Calculated properties

A (110) film of ScAu2In (about 7 Å thick) was studied in DFT (LDA), where its calculated energy gap equals 0.00 eV.